First-principles data

Compound, Space group, Case, Theory, Remark, Result
CsTlOs4O12, I-4m2, -, PBEsol, -, density of states within about 0.4 eV of the Fermi energy 0.540 states/eV per atom
MnNi₃, P4/mmm, [001] axis strained uniaxially by -0.8%, PBE, doubtful, density of states within about 0.4 eV of the Fermi energy 1.380 states/eV per atom
TiPtSi₂, Pmmm, "uniaxial ε_[010] = -3.6%, ε⊥ = 0", PBE, -, density of states within about 0.4 eV of the Fermi energy 0.541 states/eV per atom
Ti4NiP, P4/mcc, +0.75% biaxial strain in the (100) plane, revPBE, -, density of states within about 0.4 eV of the Fermi energy 1.025 states/eV per atom
NaNbOH₃, P1̄, -, WC, -, density of states within about 0.4 eV of the Fermi energy 0.168 states/eV per atom
SnGe, Cm, -, PBE+SOC, -, density of states within about 0.4 eV of the Fermi energy 0.131 states/eV per atom
WCu₅, P6₃22, P = 12 GPa, PBE, -, density of states within about 0.4 eV of the Fermi energy 0.640 states/eV per atom
Cu2SbBr, P3m1, -, rSCAN, -, density of states within about 0.4 eV of the Fermi energy 0.397 states/eV per atom
WMoSeTe₃, Pm, "under biaxial strain of +2% in the (001) plane, other dimensions fixed", PBE+D3(BJ), -, density of states within about 0.4 eV of the Fermi energy 0.350 states/eV per atom; strain energy 10.72 meV atom⁻¹; mean in-plane normal stress in the tension-positive convention 3.611 GPa
TiTaAl2, Amm2, +2% biaxial strain in the (010) plane, LDA, -, density of states within about 0.4 eV of the Fermi energy 0.676 states/eV per atom
HfZr₂TiSe₈, P2/m, -, rev-vdW-DF2, -, density of states within about 0.4 eV of the Fermi energy 0.230 states/eV per atom
Pd2TeSe3, P21, -, r2SCAN, -, density of states within about 0.4 eV of the Fermi energy 0.552 states/eV per atom
Cu₂PI, P6̄m2, P = 3 GPa, rev-vdW-DF2, -, density of states within about 0.4 eV of the Fermi energy 0.369 states/eV per atom
W₃MoGeSi₇, Pmm2, +1.5% shear deformation between [001] and [010], r2SCAN, -, density of states within about 0.4 eV of the Fermi energy 0.109 states/eV per atom; strain energy 2.007 meV atom⁻¹; shear stress σs 3.153 GPa
Al3Ti2N3O4, I-4m2, at 8 GPa, r2SCAN, -, density of states within about 0.4 eV of the Fermi energy 0.304 states/eV per atom
GeSe₂ (germanium diselenide), Pa3̄, -, r2SCAN, doubtful, density of states within about 0.4 eV of the Fermi energy 0.163 states/eV per atom